DFT results

Calculations on α-oxygen (O) (external pressure of 4.5 GPa) with rVV10 (remark: without LO-TO splitting) yield a highest optical phonon frequency at Γ of 1509 cm^-1.

Calculations on SrCaPt2Mg [Imm2] with PBEsol (remark: without LO-TO splitting) yield a highest optical phonon frequency at Γ of 297 cm^-1.

Calculations on Au1 V4 [I4/m] (in the Ta4Au lattice) with r2SCAN (remark: without LO-TO splitting) yield a highest optical phonon frequency at Γ of 199 cm^-1.

With r2SCAN, we obtain for Fe1 Mn1 O3 [R3] (remark: without LO-TO splitting) a highest optical phonon frequency at Γ of 585 cm^-1.

With r2SCAN, we obtain for Ru1 Sn2 [I4/mcm] (ε_biax = +2% in the (110) plane, all other strains zero) (remark: without LO-TO splitting) a highest optical phonon frequency at Γ of 206 cm^-1.

With PBEsol, we obtain for Na1 O2 Rh1 [R3m] (remark: doubtful; without LO-TO splitting) a highest optical phonon frequency at Γ of 513 cm^-1.

Calculations on Cd4 Te5 Zn1 [R3m] with PET-MAD-S 1.6+D3(BJ) (machine-learned potential) (remark: without LO-TO splitting) yield a highest optical phonon frequency at Γ of 190 cm^-1.

With PBEsol, we obtain for Ir1 Rh1 [R-3m] (remark: without LO-TO splitting) a highest optical phonon frequency at Γ of 228 cm^-1.